Computed values

## HfZrSe4 (C2/m)
r2SCAN+D3(BJ) results
remark: doubtful
electron effective mass m*: 0.49 m₀